When Pt3TeSSe4 in P3m1, No. 156 ((0001) plane strained biaxially by -1%) is calculated with r²SCAN+D3(BJ) (remark: without LO-TO splitting), the top zone-centre optical mode is 301 cm^-1. We ran DFT-HSE06 on Ni2Ge (dinickel germanide) in P6_3/mmc, No. 194 ((11-20) plane strained biaxially by +1%) (remark: without LO-TO splitting) and found that its top zone-centre optical mode is 300 cm^-1. When NiAs-type SnCu (+4.5% shear deformation between [0001] and [11-20]) is calculated with DFT-HSE06 (remark: without LO-TO splitting), the top zone-centre optical mode is 225 cm^-1. When EuLaPd2Sb2 in P-3m1, No. 164 is calculated with DFT-PBEsol (remark: without LO-TO splitting), the top zone-centre optical mode is 198 cm^-1. We ran DFT-r2SCAN on InAl3P3As in Pmm2 (at 4.5 GPa) (remark: without LO-TO splitting) and found that its top zone-centre optical mode is 471 cm^-1. We ran DFT-PBEsol on TiPt6Pd in P4/mmm, No. 123 (under 5 GPa) (remark: without LO-TO splitting) and found that its top zone-centre optical mode is 214 cm^-1. We ran DFT-r2SCAN on Ag2SiO3 in P21/c (remark: without LO-TO splitting) and found that its top zone-centre optical mode is 1016 cm^-1. We ran DFT-HSE06 on Ta2Ni2Sn in Cmmm, No. 65 (remark: without LO-TO splitting) and found that its top zone-centre optical mode is 298 cm^-1. We ran r²SCAN+D3(BJ) on Hf2SnS3Se3 in P3m1, No. 156 (+3% (0001) biaxial strain, out-of-plane dimension fixed) (remark: without LO-TO splitting) and found that its top zone-centre optical mode is 327 cm^-1. We ran DFT-r2SCAN on GeSi7 in P-4m2, No. 115 ((001) plane strained biaxially by +1.5%) (remark: without LO-TO splitting) and found that its top zone-centre optical mode is 500 cm^-1. When BaPdTe in F-43m, No. 216 is calculated with DFT-r2SCAN (remark: without LO-TO splitting), the top zone-centre optical mode is 118 cm^-1. When WC-type niobium nitride (-2% [11-20] uniaxial strain) is calculated with AM05 (remark: without LO-TO splitting), the top zone-centre optical mode is 555 cm^-1. When SnGe2C in R3m, No. 160 is calculated with DFT-PBEsol (remark: without LO-TO splitting), the top zone-centre optical mode is 595 cm^-1. When NiGeF6 in R-3, No. 148 is calculated with DFT-PBEsol (remark: without LO-TO splitting), the top zone-centre optical mode is 619 cm^-1. When SrAl2Ge2O8 in P-3, No. 147 is calculated with PET-OMat-S (machine-learned potential) (remark: without LO-TO splitting), the top zone-centre optical mode is 1037 cm^-1. We ran DFT-r2SCAN on KAg2VO4 in I-42m, No. 121 (under 2.5 GPa) (remark: without LO-TO splitting) and found that its top zone-centre optical mode is 792 cm^-1. When CsRbGeCl4 in I4mm, No. 107 (+1% [110] uniaxial strain) is calculated with DFT (LDA) (remark: without LO-TO splitting), the top zone-centre optical mode is 215 cm^-1. We ran DFT-r2SCAN on CdSc2ZrO in P4/mmm, No. 123 (lattice parameters set to MgSc2ZrO values) (remark: without LO-TO splitting) and found that its top zone-centre optical mode is 457 cm^-1. When Ti6Al2N in Fm-3m is calculated with DFT-HSE06 (remark: without LO-TO splitting), the top zone-centre optical mode is 567 cm^-1. When ScNbSe4 in C2/m, No. 12 is calculated with MACE-MPA-0 (machine-learned potential) (remark: without LO-TO splitting), the top zone-centre optical mode is 281 cm^-1. When Zr3NiO in Cmcm, No. 63 (+1.5% (010) biaxial strain, out-of-plane dimension fixed) is calculated with DFT-r2SCAN (remark: without LO-TO splitting), the top zone-centre optical mode is 399 cm^-1. When KHfF5 in Immm, No. 71 is calculated with r²SCAN+D3(BJ)-ATM (remark: without LO-TO splitting), the top zone-centre optical mode is 614 cm^-1. We ran DFT-r2SCAN on PbMg4Se5 in Imm2, No. 44 (lattice parameters set to PbCd4Se5 values) (remark: without LO-TO splitting) and found that its top zone-centre optical mode is 282 cm^-1. We ran DFT-PBEsol on LiMgHgAs in F-43m (remark: without LO-TO splitting) and found that its top zone-centre optical mode is 250 cm^-1. We ran DFT-PBEsol on CaHfF6 in Fm-3m (remark: without LO-TO splitting) and found that its top zone-centre optical mode is 642 cm^-1. We ran DFT-PBEsol on ZrCuIn in P6_3mc, No. 186 (remark: without LO-TO splitting) and found that its top zone-centre optical mode is 221 cm^-1. When FePt2Ni in P4/mmm (+1% biaxial strain in the (001) plane, other dimensions held) is calculated with HSE03 (remark: without LO-TO splitting), the top zone-centre optical mode is 222 cm^-1. When Ga5N2As2Sb in R3m, No. 160 ((0001) plane strained biaxially by +1%) is calculated with DFT-PBEsol (remark: doubtful: differences from other cells or methods may come from unequal k-meshes, smearings or other settings; without LO-TO splitting), the top zone-centre optical mode is 593 cm^-1. When Cu2HgBrCl2I in P1 (+1.6% biaxial strain in the (001) plane, other dimensions held) is calculated with PET-OMat-S (machine-learned potential) (remark: without LO-TO splitting), the top zone-centre optical mode is 217 cm^-1. When Ge6SiO8 in F-43m is calculated with DFT-PBEsol (remark: without LO-TO splitting), the top zone-centre optical mode is 862 cm^-1. When Ti2Pt2NiCuAl2 in P-4m2, No. 115 is calculated with MACE-MPA-0 (machine-learned potential) (remark: without LO-TO splitting), the top zone-centre optical mode is 297 cm^-1. When In5As2Sb3 in Imm2, No. 44 is calculated with BEEF-vdW (remark: without LO-TO splitting), the top zone-centre optical mode is 194 cm^-1.